rev-vdW-DF2 on r²SCAN+rVV10 geometries run on non-crystalline GeSe, reaction Ge-Ge + H2 → Ge-H + H-Ge of one molecule with one Ge-Ge bond, for cleavage of one 2.65 Å bond chosen for its low TS energy, with attack on Ge bound to 2 Se and 2 Ge, the leaving-group Ge joined to 2 Se and 2 Ge at 92°, 114° and 116° to the cleaved bond (remark: barely checked against measurements; a learned potential made the glass; probably about 0.2 eV too low, to judge by coupled cluster on molecules) finished: energy of the transition state with respect to the separated reactants (free molecule and glass) = 1.15 eV, barrier height from the molecule's lowest-energy configuration adjacent to the bond = 0.90 eV
PBE0-D3(BJ) on r²SCAN+rVV10 geometries run on non-crystalline ZrSiO4, reaction Si-O + H2 → Si-H + H-O of one molecule with one Si-O bond, mean from a sample of 3 typical bonds (remark: barely checked against measurements; a learned potential made the glass; probably about 0.2 eV too low, to judge by coupled cluster on molecules; the search is unsure in glasses with a metal; at some sites the attacked bond doesn't fully break) finished: energy of the transition state with respect to the separated reactants (free molecule and glass) = 2.43 eV
r²SCAN on r²SCAN+rVV10 geometries run on non-crystalline Hf2Si2O5N2, reaction Si-O + NH3 → Si-NH2 + H-O of one molecule with one Si-O bond, minimum over the sampled bonds of this type (remark: barely checked against measurements; a learned potential made the glass; probably about 0.2 eV too low, to judge by coupled cluster on molecules; the search is unsure in glasses with a metal) finished: energy of the transition state with respect to the separated reactants (free molecule and glass) = 0.79 eV
rev-vdW-DF2 on r²SCAN+rVV10 geometries run on non-crystalline LaAlO3, reaction Al-O + H2 → Al-H + H-O of one molecule with one Al-O bond, minimum over the sampled bonds of this type (remark: barely checked against measurements; a learned potential made the glass; probably about 0.2 eV too low, to judge by coupled cluster on molecules; the search is unsure in glasses with a metal; the molecule may have easier ways to react; the attacked bond doesn't fully break) finished: energy of the transition state with respect to the separated reactants (free molecule and glass) = 0.99 eV
r²SCAN+rVV10 run on borophosphosilicate glass with three B and two P to 14 Si (modelled as Si28B6P4O75), reaction Si-O + CH3OH → Si-OCH3 + H-O of one molecule with one Si-O bond, at one 1.62 Å bond picked as typical, with the attacked Si bonded to 4 O, and the leaving O to 2 Si at an angle of 143° to the bond (remark: barely checked against measurements; the glass is a bond-switching model; probably about 0.2 eV too low, to judge by coupled cluster on molecules) finished: energy of the transition state with respect to the separated reactants (free molecule and glass) = 1.56 eV, barrier height from the molecule's lowest-energy configuration adjacent to the bond = 1.54 eV
HSE06-D3(BJ)//r²SCAN+rVV10 run on amorphous SiO2 with 4.1 F per nm², etch step (*O)2SiF2 + CF3(g) → (*O)SiF2• + *OCF3 (CF3• breaking the Si-O back bond, from the O side; once the site has reacted with 1 HF), at a site where one Si atom starts bonded to F at 1.56, F at 1.57, O at 1.60, O at 1.60 Å, 1.45 nm² cell (remark: this method missed its lab check on barriers; a structure isn't fully relaxed; one patch of a glass that a learned potential made; one site of one small amorphous model; semilocal DFT tends to lower or remove radicals' barriers; the surface is metastable, as it has a lower form) finished: transition-state energy relative to the separated reactants = 3.56 eV
r²SCAN on r²SCAN+rVV10 geometries run on amorphous SiO2 containing one OH for every six silicon atoms (simulated as Si36O75H6), reaction Si-OH + CH3OH → Si-OCH3 + H2O of one molecule with one Si-OH bond, minimum over the sampled bonds of this type (remark: barely checked against measurements; the glass is a bond-switching model; probably about 0.2 eV too low, to judge by coupled cluster on molecules) finished: energy of the transition state with respect to the separated reactants (free molecule and glass) = 0.82 eV
HSE06-D3(BJ)//r²SCAN+rVV10 run on clean InAs(001)-β2(2×4), reaction AsH2C(CH3)3(g) → AsHC(CH3)3* + H* (dissociative adsorption) at the two atoms of one dimer (bare As and bare As), the dimer is a top one, 2.96 nm² cell (remark: r2SCAN+rVV10 missed its lab check on barriers) finished: transition-state energy relative to the separated reactants = 0.31 eV, reverse barrier relative to an intermediate state = 1.52 eV
HSE06-D3(BJ)//r²SCAN+rVV10 run on a-Si3N4 with 4.3 NH2/nm² and 4.3 NH/nm², etch step (*N)2(*NH)Si(NH2) + HF(g) + NH3(g) → (*N)2(*NH)SiF + NH3(g) + NH3(g) (HF replacing NH2, with NH3 as the proton's relay), Si site with initial Si-N bond lengths of 1.71, 1.71, 1.81 and 1.85 Å, cleavage of the 1.71 Å bond, 1.16 nm² surface cell (remark: r2SCAN+rVV10 missed its lab check on barriers; its edge-sharing tetrahedra may be unusually reactive; one patch of a glass that a learned potential made; one site of one small amorphous model; the surface is metastable, as it has a lower form) finished: transition-state energy relative to the separated reactants = -0.36 eV, energy barrier for the back reaction from the adsorbed product complex = 1.29 eV
r²SCAN on r²SCAN+rVV10 geometries run on organosilicate glass (SiCOH) with one methyl group to each Si (modelled as Si22C22O33H66), reaction Si-CH3 + H2S → Si-SH + CH4 of one molecule with one Si-CH3 bond, at one 1.85 Å bond picked for a low product, with the attacked Si bonded to 2 O and 2 C, and the leaving C to 3 H and 1 Si at angles of 111°, 111° and 112° to the bond (remark: barely checked against measurements; the glass is a bond-switching model; probably about 0.2 eV too low, to judge by coupled cluster on molecules) finished: energy of the transition state with respect to the separated reactants (free molecule and glass) = 2.29 eV, barrier height from the molecule's lowest-energy configuration adjacent to the bond = 2.24 eV
PBE0-D3(BJ) on r²SCAN+rVV10 geometries run on non-crystalline CaMgSi2O6, reaction Si-O + NH3 → Si-NH2 + H-O of one molecule with one Si-O bond, minimum over the sampled bonds of this type (remark: barely checked against measurements; a learned potential made the glass; probably about 0.2 eV too low, to judge by coupled cluster on molecules; the search is unsure in glasses with a metal) finished: energy of the transition state with respect to the separated reactants (free molecule and glass) = 1.06 eV
r²SCAN+rVV10 run on P2O5-SiO2 glass with an atomic ratio Si:P of 8:1 (model composition Si32P4O74), reaction P=O + H2 → P(H)-OH of one molecule with one P=O bond, mean from a sample of 3 typical bonds (remark: barely checked against measurements; the glass is a bond-switching model; probably about 0.2 eV too low, to judge by coupled cluster on molecules) finished: energy of the transition state with respect to the separated reactants (free molecule and glass) = 2.18 eV, barrier height from the molecule's lowest-energy configuration adjacent to the bond = 2.30 eV
rev-vdW-DF2 on r²SCAN+rVV10 geometries run on amorphous Si40C44H60 (SiC:H, [H] = 42 at.%), reaction Si-H + H2S → Si-SH + H2 of one molecule with one Si-H bond, minimum over the sampled bonds of this type (remark: barely checked against measurements; the glass is a bond-switching model; probably about 0.2 eV too low, to judge by coupled cluster on molecules) finished: energy of the transition state with respect to the separated reactants (free molecule and glass) = 1.41 eV
r²SCAN+rVV10 run on amorphous SiCN:H with a hydrogen content of 21 at.% (simulation cell Si46N32C26H28), reaction Si-H + HBr → Si-Br + H2 of one molecule with one Si-H bond, at one 1.49 Å Si–H bond selected for a low transition-state energy, attacked Si coordinated by 1 H and 3 C, leaving H by 1 Si (remark: barely checked against measurements; the glass is a bond-switching model; this glass's gap and easiest reactions may be those of defects; probably about 0.2 eV too low, to judge by coupled cluster on molecules) finished: energy of the transition state with respect to the separated reactants (free molecule and glass) = 0.56 eV, barrier height from the molecule's lowest-energy configuration adjacent to the bond = 0.73 eV
r²SCAN+rVV10 run on non-crystalline Ga2O3, reaction Ga-O + H2 → Ga-H + H-O of one molecule with one Ga-O bond, mean from a sample of 3 typical bonds (remark: barely checked against measurements; a learned potential made the glass; probably about 0.2 eV too low, to judge by coupled cluster on molecules; the search is unsure in glasses with a metal; reducing the cations instead may be far more favourable; at some sites the attacked bond doesn't fully break; at some sites a higher saddle may lie on the way) finished: energy of the transition state with respect to the separated reactants (free molecule and glass) = 2.16 eV
PBE0-D3(BJ) on r²SCAN+rVV10 geometries run on non-crystalline GeS2, reaction Ge-S + NH3 → Ge-NH2 + H-S of one molecule with one Ge-S bond, single reaction site picked for a low TS: breaking bond 2.14 Å, first shell of attacked Ge 3 S, first shell of leaving S 2 Ge, angle at leaving atom 100° (remark: barely checked against measurements; a learned potential made the glass; probably about 0.2 eV too low, to judge by coupled cluster on molecules; the attacked bond doesn't fully break) finished: energy of the transition state with respect to the separated reactants (free molecule and glass) = -0.28 eV, barrier height from the molecule's lowest-energy configuration adjacent to the bond = 1.75 eV
r²SCAN+rVV10 run on amorphous SiBCN with 8% H (modelled as Si28B24N54C8H10), reaction Si-C + CH3OH → Si-OCH3 + H-C of one molecule with one Si-C bond, at one 1.9 Å bond picked as typical, with the attacked Si bonded to 2 N and 2 C, and the leaving C to 2 B and 2 Si at angles of 95°, 115° and 130° to the bond (remark: barely checked against measurements; the glass is a bond-switching model; other bonds change too; this glass's gap and easiest reactions may be those of defects; probably about 0.2 eV too low, to judge by coupled cluster on molecules; the attacked bond doesn't fully break) finished: energy of the transition state with respect to the separated reactants (free molecule and glass) = 3.22 eV
r²SCAN+rVV10 run on non-crystalline Si2N2O with functional groups at areal densities of 1.7 nm⁻² (NH2), 3.4 nm⁻² (OH) and 3.4 nm⁻² (NH), etch step (*N)(*O)2Si(NH2) + HCl(g) → (*N)(*O)2SiCl + NH3(g) (HCl replacing NH2), fourfold-coordinated Si, initially 1.63/1.64 Å from its O neighbors and 1.71/1.72 Å from its N neighbors, 1.71 Å bond dissociates, 1.18 nm² simulation cell (remark: this method missed its lab check on barriers; a higher saddle may lie on the way; its edge-sharing tetrahedra may be unusually reactive; one patch of a glass that a learned potential made; one site of one small amorphous model; the saddle covers only a later part of the step; the surface is metastable, as it has a lower form) finished: transition-state energy relative to the separated reactants = -0.15 eV
rev-vdW-DF2 on r²SCAN+rVV10 geometries run on non-crystalline Zn2SiO4, reaction Zn-O + H2 → Zn-H + H-O of one molecule with one Zn-O bond, bond length 2.01 Å, site chosen for a low product, attacked atom Zn (5 O), leaving atom O (1 Si, 2 Zn, at 95° and 140° to the bond) (remark: barely checked against measurements; a learned potential made the glass; other bonds change too; probably about 0.2 eV too low, to judge by coupled cluster on molecules; the search is unsure in glasses with a metal; reducing the cations instead may be far more favourable) finished: energy of the transition state with respect to the separated reactants (free molecule and glass) = 1.09 eV, barrier height from the molecule's lowest-energy configuration adjacent to the bond = 1.13 eV
rev-vdW-DF2//r²SCAN+rVV10 run on clean In2O3(111) surface of the bixbyite phase, ligand transfer O* + SOF2 → O-SOF* + F*, which hands F to a top In atom (originally bonded to 5 O), 1.78 nm² surface cell (remark: not checked against measurements; a higher saddle may lie on the way) finished: transition-state energy relative to the separated reactants = 0.14 eV, Ea,rev = 0.61 eV
HSE06-D3(BJ)//r²SCAN+rVV10 run on mono-H-terminated Si(100)-(2×1) (one H bonded to each dimer atom), etch step (*Si)2(*SiH)SiH + Br2(g) → (*Si)2(*SiH)SiBr + HBr(g) (Br2 replacing H), 1.18 nm² surface cell (remark: r2SCAN+rVV10 missed its lab check on barriers; a lower path may exist; a spin crossing wasn't calculated; a structure isn't fully relaxed; its electronic state is in doubt; other bonds change too; the saddle covers only part of the step) finished: transition-state energy relative to the separated reactants = 0.76 eV
r²SCAN on r²SCAN+rVV10 geometries run on non-crystalline Al2SiO5, reaction Al-O + NH3 → Al-NH2 + H-O of one molecule with one Al-O bond, one bond chosen as representative, 1.8 Å long, coordination 4 O at the attacked Al and 3 Al at the leaving O, angles to the bond at that O 123° and 127° (remark: barely checked against measurements; a learned potential made the glass; other bonds change too; probably about 0.2 eV too low, to judge by coupled cluster on molecules; the search is unsure in glasses with a metal; the attacked bond doesn't fully break) finished: energy of the transition state with respect to the separated reactants (free molecule and glass) = 3.17 eV
PBE0-D3(BJ) on r²SCAN+rVV10 geometries run on hydrogenated a-Si containing 10 atomic percent hydrogen (represented by H12Si108), reaction Si-H + HCl → Si-Cl + H2 of one molecule with one Si-H bond, one 1.5 Å bond picked to give a low product, attacked Si with 1 H + 3 Si and leaving H with 1 Si (remark: barely checked against measurements; a learned potential made the glass; some cells of the glass have a lower form; probably about 0.2 eV too low, to judge by coupled cluster on molecules) finished: energy of the transition state with respect to the separated reactants (free molecule and glass) = 1.01 eV
r²SCAN+rVV10 run on amorphous Si40O70 (SiOₓ, x = 1.75), reaction Si-Si + NH3 → Si-NH2 + H-Si of one molecule with one Si-Si bond, mean from a sample of 3 typical bonds (remark: barely checked against measurements; the glass is a bond-switching model; probably about 0.2 eV too low, to judge by coupled cluster on molecules; many such bonds gave no path; at some sites the search may have missed a lower form) finished: energy of the transition state with respect to the separated reactants (free molecule and glass) = 2.81 eV